C9H11ClN2O [P-1], at 1.5 GPa / rVV10 / calculated band gap: 2.49 eV
MgHg2Te3 [P-3m1] / PBEsol / calculated band gap: 0.00 eV
SnLiNO [Pmmn] / PBEsol / calculated band gap: 1.13 eV
ordered Hf0.2Zr0.8N [I4/mmm], +2.25% biaxial strain in the (110) plane / r2SCAN / calculated band gap: 0.00 eV
Rb4In4As3P [P1] / HSE06 / calculated band gap: 0.87 eV
SnTi3O8 [P2] / PBEsol / calculated band gap: 2.38 eV
TiScO3 [Pmn21] / evGW@r2SCAN / calculated band gap: 0.67 eV
Y3Si2C2 [I4/mmm], on the lattice of U3Si2C2 / HSE06 (remark: doubtful: it relaxed to a cell whose proportions differ from the given one's by over 8%) / calculated band gap: 0.00 eV
Sc4Ni6SnGe3 [Pm], at 1.5 GPa / PBEsol / calculated band gap: 0.00 eV
C18H16N2O4 [P-1] / PBEsol0 / calculated band gap: 4.19 eV
Au8Ag3 [C2/m], +1.5% biaxial strain in the (001) plane / HSE06 / calculated band gap: 0.00 eV
C4H7BrINS2 [Cc], -4.5% uniaxial strain along [100] / LDA / calculated band gap: 2.38 eV
ordered Hf0.2Ti0.8N [I4/mmm], +0.75% uniaxial strain along [110] / HSE06 / calculated band gap: 0.00 eV
Ag2Ni3Rh [Amm2] / HISS / calculated band gap: 0.00 eV
ordered RbI1.5Br0.5 [C2/m], on the lattice of K2I3Br / HSE06 / calculated band gap: 2.88 eV
B2PAs [P3m1], -1.2% biaxial strain in the (0001) plane / GW (G0W0@PBE) / calculated band gap: 1.45 eV